Q: What does r2SCAN on HSE06 geometries give for a vanadium-for-Si substitution paired with a Mg-for-Si substitution in 4H-silicon carbide (4H polytype, charge -2, spin 1/2, on the quasi-cubic site of Si and the quasi-cubic site of Si, about C1 symmetry, nucleus: V with 4 C at 1.85 to 2.01 Å, part of the defect and with the most spin) (remark: transition-metal guests' couplings missed their lab check; the orbital term is left out, and may be large)?
A: The isotropic ⁵¹V hyperfine coupling constant is -17.5 MHz and the dipolar ⁵¹V hyperfine coupling T (A∥ = a_iso + 2T) is -79.3 MHz.

Q: What does PBEsol on HSE06 geometries give for interstitial vanadium (V, which isn't a vacancy) in diamond-cubic Ge (space group Fd-3m) (at the measured lattice, charge +2, spin 3/2, about Td symmetry, nucleus: V with 10 Ge at 2.58 to 2.86 Å, part of the defect and with the most spin) (remark: transition-metal guests' couplings missed their lab check; the orbital term is left out, and may be large)?
A: The isotropic ⁵¹V hyperfine coupling constant is -58.2 MHz and the dipolar ⁵¹V hyperfine coupling T (A∥ = a_iso + 2T) is 0.00 MHz.